Task: estimate the r²SCAN result for NbZrSb (#139).
Answer: volume 21 Å³ per atom